First-principles data

compound	symmetry	system	theory	remark	result
α-quartz SiO2	P3221	vacancy of Si next to interstitial H, charge -3, atom: Si with 5 O at 1.63 to 1.84 Å, 1.8 Å from the defect	PBEsol ΔSCF on r²SCAN geometries	such values missed their lab check; an unsure alignment; the frozen core may make Si's shifts 10 to 20% too large	core-level Si 2p binding-energy shift (relative to the perfect crystal) -2.11 eV
the gas-phase dissociative electron attachment e⁻ + Ta(SiMe3)Cl4 → Ta(SiMe3)Cl3 + Cl⁻	-	-	B2GP-PLYP-D3(BJ)//ωB97X-D3(BJ)	not checked against measurements	thermochemical threshold energy at 0 K 0.50 eV
amorphous InGaZnO<sub>4</sub> with a low mass density of 4.75 g cm⁻³	-	O atom (bonded to 1 In, 1 Ga and 1 Zn at 1.83 to 2.04 Å), defect-free, quenched sample 2	LAK on r²SCAN geometries	such values missed their lab check; a learned potential made the glass	quadrupole coupling C_Q of ¹⁷O 4.93 MHz
C at the asymmetric 61.9° grain boundary (1 -5 5)/(-7 -1 1) (Σ17) in bcc Mo	-	lowest arrangement found, 5.64 solute atoms per nm²	DFT (r2SCAN)	not checked against measurements; a lower structure may exist	segregation energy from its most stable site in bulk Mo (negative if bound) (mean per solute atom) -2.07 eV
V_O in a-In-Zn-O (In:Zn = 2:1)	-	168-atom sample no. 2	HISS	a learned potential made the glass; not checked against measurements; the highest saddle's energy is only estimated	long-range migration barrier from the deepest site (charge +2) 1.36 eV
isolated neutral Hg–Pb atom pair	-	lowest electronic state found, spin-unrestricted	scalar-relativistic PBE0	unlike r2SCAN's	net number of unpaired spins (0.6 Å apart) 4
CH<sub>3</sub>CH<sub>2</sub>CHCH<sub>2</sub>* → CH<sub>3</sub>CHCHCH<sub>2</sub>* + H* on Ru(10-15)	-	-	rev-vdW-DF2	-	C-H distance in the transition state (breaking bond) 1.50 Å; magnitude of the transition state's imaginary frequency (rigid slab) 769 cm-1; net Bader charge on the adsorbate in the transition state -0.23 e; zero-point correction to the forward barrier -0.11 eV
amorphous gallium zinc oxide with an atomic Ga:Zn ratio of 1:1	-	Zn atom (neighbours O at 1.86, 1.87 and 2.02 Å; nearest metal Zn at 2.79 Å; 1.94 Å from the defect) at an O vacancy (charge +1; the missing O was bonded to 1 Ga and 2 Zn; nearest metals Ga at 1.6 Å, Zn at 1.9 Å, Zn at 1.9 Å, Zn at 3.4 Å and Zn at 3.5 Å)	DFT (r2SCAN)	a learned potential made the glass; this form is never the stable one in HSE06	net s spin on the atom (in its PAW sphere) 0.008 electrons; net p spin on the atom (in its PAW sphere) 0.018 electrons; net d spin on the atom (in its PAW sphere) 0.017 electrons